## Ba7PdBi2O2 (I4/mmm)
r2SCAN+rVV10 results
Drude plasma energy ħΩ_p: 1.52 eV
RMS Fermi velocity: 2.79 ×10⁵ m/s
interconnect figure of merit ρλ: 67.0 ×10⁻¹⁶ Ω m²
lowest free-carrier plasma energy: 0.48 eV
maximum plasma energy ħω_p: 1.83 eV
ρ × λ (best axis): 47.3 ×10⁻¹⁶ Ω m²

## BaPtIn6 (P4/mmm)
r2SCAN results
average QTAIM charge of Ba: 1.22 e
average QTAIM charge of Pt: -1.30 e
average QTAIM charge of In: 0.01 e

## ZrTiAs2 (P63mc)
r2SCAN results
lightness in the CIE L*a*b* color space: 74
a*: 1
b* (CIELAB color): 5
metric chroma C*ab: 6

## VCu4Zn5 (P4/mmm)
r2SCAN results
volume dependence of the magnetic moment, ∂ln m/∂ln V: 1.85
bulk modulus (K): 130 GPa